DFT results

Within r2SCAN, MoBO3 (R-3c) is found to have an E_f of -2.17 eV per atom. Within HSE06, Mg4Ni3O8 (I4/mmm) is found to have an E_f of -2.09 eV per atom.